formula; symmetry; case; method; result
Mn3Ge2Sb; Cmcm; -; r2SCAN; V/N 17.9 A^3/atom
KFeI4; I41/a; -; r2SCAN+U; V/N 43.9 A^3/atom
potassium hexafluoroniobate(V); P42/mcm; -; HSE06; theoretical energy band gap 7.59 eV
ordered AgTe0.5Se0.5; Pca21; -; PBE; ΔE_f -0.04 eV/atom
CaCdGe; P-62m; -; r2SCAN+rVV10; "crystal density 5.51 g/cm³; decomposition energy (negative if stable) -70 meV atom⁻¹; atomisation energy per atom 3.12 eV/atom; electronic density of states at the Fermi level N(E_F) 0.041 per eV per atom"
Mn3FeSb4; Cmce; -; r2SCAN; ΔE_f -0.13 eV/atom
HgBe3Te4; I-42m; -; HSE06; V/N 25.1 A^3/atom
SrTiN2; I-42d; -; r2SCANh; V/N 15.5 A^3/atom
NiRh2; Immm; -; PBE; ΔE_f 0.03 eV/atom
CsLa2CuSe4; Cmcm; gap: HSE06; the Bethe-Salpeter equation (on r2SCAN's bands); "BSE-calculated electron–hole binding energy of the lowest-lying spin-singlet exciton 0.230 eV; energy of the lowest singlet exciton relative to the lowest triplet 11.1 meV"
hexagonal yttrium trihydroxide; -; -; HSE06; theoretical energy band gap 5.59 eV
NaBa2Sn2As4; C2/m; -; r2SCAN; ΔE_f -0.71 eV/atom
LaZnIn; P63/mmc; -; r2SCAN; "modulus of rigidity 42 GPa; Young's modulus 103 GPa"
HfTiTaB6; P6mm; -; r2SCAN; ΔE_f -0.96 eV/atom
CrPS3; P63; -; PBE; ΔE_f -0.36 eV/atom
Cr2VO5; C2/c; -; r2SCAN; ΔE_f -2.47 eV/atom
Mn2SnS4; Cmmm; -; r2SCAN+rVV10; ΔE_f -0.85 eV/atom
K3Ag3As2; R-3m; -; r2SCAN+rVV10; "crystal density 4.56 g/cm³; decomposition energy (negative if stable) -31 meV atom⁻¹; atomisation energy per atom 2.72 eV/atom"
IrSeI; P3m1; -; r2SCAN+rVV10; ΔE_f -0.18 eV/atom
LiLaTc2O6; R-3; -; r2SCAN; ΔE_f -2.29 eV/atom
VOF2; P4/nmm; -; r2SCAN+U; "μ_0M_s 0.00 T; E(lowest non-FM order) − E(FM) -26 meV per magnetic atom"
Si3O4Br2Cl2; I41; -; r2SCAN; net spin moment 0.00 Bohr magnetons per atom
LuAlTeO6; P312; -; HSE06; "theoretical E_g^dir 5.70 eV; crystal density 6.81 g/cm³; decomposition energy (negative if stable) -15 meV atom⁻¹"
lead metagermanate; R-3; -; r2SCAN; net spin moment 0.00 Bohr magnetons per atom